First-principles data

compound, symmetry, system, theory, remark, result
rhombohedral La2PdZnO6, R-3, "substitutional Cd impurity at the Zn site, 1 in 4", DFT (r2SCAN), -, lattice constant a 5.721 Å; cell length c 13.41 Å; average of the 6 shortest interatomic distances from the doping site 2.190 Å; ΔV_atom/V_atom 2.314 %
chalcopyrite CdSiAs2, I-42d, "Ni substituting for Cd, 1 in 8", DFT (r2SCAN), -, lattice constant a 5.869 Å; cell length c 10.90 Å; average of the 4 shortest interatomic distances from the doping site 2.405 Å; ΔV_atom/V_atom -2.162 %
tetragonal RbK2TeH, P4/mmm, "substitutional Cs impurity at the Rb site, 25% Cs", hybrid DFT (HSE06), -, lattice constant a 5.450 Å; cell length c 5.587 Å; average of the 2 shortest interatomic distances from the doping site 2.876 Å; ΔV_atom/V_atom 2.032 %
orthorhombic Y2FeIrGa4, Amm2, -, DFT (r2SCAN), not the ground state, lattice constant a 6.647 Å; cell parameter along the b axis 4.230 Å; cell length c 10.27 Å; theoretical density 8.107 g/cm³; average nearest-neighbor distance 2.659 Å; shortest interatomic distance 2.550 Å
triclinic BaAg2SnSe3Te, P1, "substitutional Cd impurity at the Ag site (site 1 of 2), 1 in 8", DFT (PBEsol), -, lattice constant a 6.648 Å; cell parameter along the b axis 6.592 Å; cell length c 6.765 Å; average of the 5 shortest interatomic distances from the doping site 2.879 Å; ΔV_atom/V_atom 0.345 %
tetragonal MgPd2Ga, P4/mmm, -, DFT (r2SCAN), -, lattice constant a 4.330 Å; cell length c 3.176 Å
NbW2Mo, -, "slab model of the (010) surface, about 9 Å thick (on the ordered crystal's own axes)", DFT (PBEsol), -, lattice constant a 3.168 Å; cell parameter along the b axis 9.012 Å; average nearest-neighbor distance 2.678 Å; thickness t measured between outermost atomic centres 6.728 Å
hexagonal Hf3Pd3Zn2, P63/mcm, "substitutional Ni impurity at the Zn site, 1 in 8", DFT (r2SCAN), -, lattice constant a 7.838 Å; cell length c 5.167 Å; average of the 8 shortest interatomic distances from the doping site 2.668 Å; ΔV_atom/V_atom -0.439 %